Simulation summary

[HSE06 ΔSCF on r2SCAN+rVV10 geometries] clean a-InGaZnO4 slab, surface Zn atom (bonded to 3 O, and to N of the adsorbate; 1.7 Å below the adsorbate-free surface's top heavy atom) beside intact adsorbed N2O, coverage 0.86 × 10¹⁴ cm⁻² (remark: its lab check passed, but had no case like this; one small patch, and a learned potential made the glass): ΔBE(Zn 2p3/2) vs. the substrate peak = 0.72 eV